Calculated properties

formula  space group  system  functional  remark  result
In2Cu2Pd2TiZr  P-4m2, tetragonal  Sc replacing Zr (Sc(Zr)), substitution level 1/4  r²SCAN  -  D(E) averaged from about 0.4 eV below to about 0.4 eV above EF 0.469 states/eV per atom
PtRuO4  P2_1/c, monoclinic  neutral interstitial B (B(i)), 24-atom supercell  AM05  -  D(E) averaged from about 0.4 eV below to about 0.4 eV above EF 0.420 states/eV per atom
Ir4FeY2P3  C222, orthorhombic  Co replacing Ir (Co(Ir)) (site 2 of 3), substitution level 1/12  HSE  -  D(E) averaged from about 0.4 eV below to about 0.4 eV above EF 0.275 states/eV per atom; electron spin polarization in an energy window around EF -7.38 %; total magnetization of the cell 8.751 Bohr magnetons; largest local spin magnetic moment μ_spin 3.119 Bohr magnetons
Al3PdCa2  R-3m, rhombohedral  neutral antisite Al on the Ca sublattice (Al(Ca)), 24-atom supercell  GGA-PBEsol  -  D(E) averaged from about 0.4 eV below to about 0.4 eV above EF 0.484 states/eV per atom
Ta4CN  C2/m, monoclinic  neutral interstitial H (H(i)), 36-atom supercell  r2SCAN+D3(BJ)-ATM  -  D(E) averaged from about 0.4 eV below to about 0.4 eV above EF 0.361 states/eV per atom
Hf2Se3Te  P3m1, trigonal  As replacing Te (As(Te)) (site 1 of 2), substitution level 1/8  SG4  -  D(E) averaged from about 0.4 eV below to about 0.4 eV above EF 0.191 states/eV per atom
BiZr2As  P6_3/mmc, hexagonal  Cd replacing Bi (Cd(Bi)), substitution level 1/8  HSE  -  D(E) averaged from about 0.4 eV below to about 0.4 eV above EF 0.348 states/eV per atom
MoZrGe  Pnma, orthorhombic  -  SCAN+rVV10  -  D(E) averaged from about 0.4 eV below to about 0.4 eV above EF 0.437 states/eV per atom
AlAu2Ti  Fm-3m, cubic  Cu replacing Au (Cu(Au)), substitution level 1/16  HSE  -  D(E) averaged from about 0.4 eV below to about 0.4 eV above EF 0.343 states/eV per atom
Sn2Zn3Pt2  P6_3/mmc, hexagonal  In replacing Zn (In(Zn)) (9-fold site), substitution level 1/18  rMS-RPBEl  -  D(E) averaged from about 0.4 eV below to about 0.4 eV above EF 0.263 states/eV per atom
CaRu2Zn2B  P4/mmm  Co substituting for Ru, 1 in 8  LDA  -  D(E) averaged from about 0.4 eV below to about 0.4 eV above EF 0.626 states/eV per atom
HgSn2Pb3Te6  Pm, monoclinic  Sb replacing Te (Sb(Te)) (next to 5 Pb and 1 Sn), substitution level 1/12  r²SCAN  doubtful: the cells may differ in a second way, such as a distortion that only some of them made, so their differences needn't come from the stated change  D(E) averaged from about 0.4 eV below to about 0.4 eV above EF 0.305 states/eV per atom